At the PBEsol ΔSCF on r2SCAN geometries level, a Ti atom (bonded to 5 N at 1.97 to 2.12 Å and 1 F at 2.37 Å; bonded to the added F; 2.2 Å into the electrode from the electrode's outer plane) at interstitial F (2.3 Å into the electrode from the electrode's outer plane) in a stack of (010)-oriented monoclinic HfO2 between two (001)-oriented TiN electrodes (remark: atoms' shifts narrowly missed their lab check; one small model of the interface; the stack has a lower, rebuilt form; includes a wider rearrangement of the stack; atoms move off their sites) shows a Ti 2p core-level shift relative to the same atom in the defect-free structure of -0.16 eV, a Ti 2p initial-state shift referenced to the same atom without the defect of -0.25 eV and a final-state component of the Ti 2p CLS vs. the same atom in the defect-free cell of 0.09 eV.
At the PBEsol ΔSCF on r2SCAN geometries level, Ti at the Hf position adjacent to Sc at the Hf position in HZO (HfZrO4) (Pc, monoclinic) (polar orthorhombic phase, Hf and Zr in alternate (001) planes, charge -1, atom: Ti with 7 O at 1.83 to 2.44 Å, part of the defect) (remark: such values missed their lab check, which had only other elements) shows a Ti 2p binding energy minus that of titanium substituting for hafnium in charge state 0 of -0.25 eV.
According to HSE06 ΔSCF on r2SCAN geometries, Hf on Zr's site next to Ti on Zr's site in monoclinic ZrO2 (P21/c) (charge 0, atom: Ti with 7 O at 1.88 to 2.34 Å, part of the defect) (remark: such values missed their lab check, which had only other elements) has a Ti 2p binding energy minus that of titanium substituting for zirconium in charge state 0 of 0.00 eV.
At the r2SCAN ΔSCF level, a Ti atom (bonded to 1 H at 1.74 Å and 6 N at 2.13 to 2.19 Å; bonded to the added H; 2.2 Å into the electrode from the electrode's outer plane) at interstitial H (3.2 Å into the electrode from the electrode's outer plane) in a stack of amorphous SiO2 layer between (001)-oriented TiN electrodes with an additional 1.7 oxygen atoms per square nanometre (remark: atoms' shifts narrowly missed their lab check; one small model of the interface) shows a Ti 2p core-level shift relative to the same atom in the defect-free structure of -0.02 eV.